Computed values

* PdZnP4 in Pc: DFT (PBEsol) unit-cell parameter a 5.939 angstrom, lattice parameter b 4.843 angstrom, c lattice constant 7.563 angstrom, theoretical density 4.903 g cm⁻³, mean nearest-neighbor separation 2.251 angstrom, β (conventional cell) 113.0 °
* rock-salt AgBr in Fm-3m, at 6 GPa: r2SCAN meta-GGA unit-cell parameter a 5.592 angstrom, theoretical density 7.131 g cm⁻³, mean nearest-neighbor separation 2.796 angstrom, smallest first-neighbour distance of bromine 2.796 angstrom, longest Br bond length in the first coordination shell 2.796 angstrom, dilatation ΔV/V -9.564 %; vs measured: AgBr (face centered cubic, Fm-3m) at ambient pressure: density 6.47 g/cm³; AgBr (fcc, Fm-3m) at ambient pressure: a = 5.77 Å
* β-H2CdO2, ε_[0001] = -1.5%, uniaxial: PBE+D3(BJ) unit-cell parameter a 3.561 angstrom, c lattice constant 4.514 angstrom, theoretical density 4.904 g cm⁻³, mean nearest-neighbor separation 1.247 angstrom, smallest first-neighbour distance of cadmium 2.331 angstrom, longest Cd bond length in the first coordination shell 2.331 angstrom; vs measured: unstrained H2CdO2 (CdI2 type, P-3m1): a = 3.48, c = 4.67 Å; unstrained H2CdO2 (P-3m1): density 4.79 g/cm³ (given as specific gravity)
* In3Al2P3As2 in Cm, under biaxial strain of +1.5% in the (001) plane: DFT (PBEsol) unit-cell parameter a 13.79 angstrom, lattice parameter b 4.149 angstrom, c lattice constant 10.02 angstrom, theoretical density 4.323 g cm⁻³, mean nearest-neighbor separation 2.456 angstrom, smallest first-neighbour distance of aluminum 2.381 angstrom
* PbGeCO6 in P2, at a pressure of 2.5 GPa: DFT (PBE) unit-cell parameter a 4.753 angstrom, lattice parameter b 5.605 angstrom, c lattice constant 5.111 angstrom, theoretical density 5.205 g cm⁻³, mean nearest-neighbor separation 1.590 angstrom, smallest first-neighbour distance of carbon 1.390 angstrom
* RbK2Fe2O4 in Fdd2: PBE+U unit-cell parameter a 6.065 angstrom, lattice parameter b 11.68 angstrom, c lattice constant 17.64 angstrom
* Ag3Cu3Sn2 in Pm: DFT (PBEsol) unit-cell parameter a 5.071 angstrom, lattice parameter b 4.519 angstrom, c lattice constant 5.616 angstrom, theoretical density 9.704 g cm⁻³, mean nearest-neighbor separation 2.734 angstrom, β (conventional cell) 91.56 °
* RhCo2Cu2B2 in Pbam: DFT (PBE) unit-cell parameter a 6.137 angstrom, lattice parameter b 8.634 angstrom, c lattice constant 2.655 angstrom
* L12 Pt3Ga in Pm-3m: DFT (PBE) unit-cell parameter a 3.941 angstrom, theoretical density 17.77 g cm⁻³, mean nearest-neighbor separation 2.787 angstrom; vs measured: a = 3.893 Å (L1_2)
* MgSnZn2O4 in Cm, ε_[001] = +4.5%, uniaxial: rev-vdW-DF2 unit-cell parameter a 4.909 angstrom, lattice parameter b 4.218 angstrom, c lattice constant 10.21 angstrom, theoretical density 5.485 g cm⁻³, mean nearest-neighbor separation 2.046 angstrom, smallest first-neighbour distance of tin 2.142 angstrom
* Hf2Ti3VN6 in Cm, +1% uniaxial strain along [001]: DFT (PBEsol) unit-cell parameter a 13.28 angstrom, lattice parameter b 3.037 angstrom, c lattice constant 6.138 angstrom, theoretical density 8.767 g cm⁻³, mean nearest-neighbor separation 2.085 angstrom, smallest first-neighbour distance of hafnium 2.093 angstrom
* GeSiO4 in P6_3mc: DFT (PBEsol) unit-cell parameter a 5.475 angstrom, c lattice constant 8.935 angstrom, theoretical density 2.359 g cm⁻³, mean nearest-neighbor separation 1.638 angstrom, smallest first-neighbour distance of germanium 1.733 angstrom, longest Ge bond length in the first coordination shell 1.733 angstrom
* Cd3F2Br2Cl2 in Fmmm: DFT (PBE) unit-cell parameter a 8.621 angstrom, lattice parameter b 10.79 angstrom, c lattice constant 11.58 angstrom, theoretical density 3.735 g cm⁻³, mean nearest-neighbor separation 2.408 angstrom, smallest first-neighbour distance of fluorine 2.155 angstrom
* Sc2GaAlS6 in R3, -1% uniaxial strain along [0001]: DFT (PBEsol) unit-cell parameter a 6.310 angstrom, c lattice constant 16.62 angstrom, theoretical density 3.295 g cm⁻³, mean nearest-neighbor separation 2.407 angstrom, smallest first-neighbour distance of gallium 2.379 angstrom, longest Ga bond length in the first coordination shell 2.615 angstrom
* ZrO2 in P42/nmc, at 6 GPa: DFT (PBEsol) unit-cell parameter a 3.559 angstrom, c lattice constant 5.104 angstrom, theoretical density 6.330 g cm⁻³, mean nearest-neighbor separation 2.076 angstrom, smallest first-neighbour distance of zirconium 2.076 angstrom, longest Zr bond length in the first coordination shell 2.076 angstrom; vs measured: ZrO2 (tetragonal, P42/nmc) at ambient pressure: a = 5.11 Å (face-centred fluorite-type cell), density 6.1 g/cm³ (theoretical density)
* MgSnN2 in R3m, ε_[0001] = +1%, uniaxial: DFT (PBE) unit-cell parameter a 3.433 angstrom, c lattice constant 17.14 angstrom, theoretical density 4.870 g cm⁻³, mean nearest-neighbor separation 2.069 angstrom, smallest first-neighbour distance of tin 2.014 angstrom, longest Sn bond length in the first coordination shell 2.163 angstrom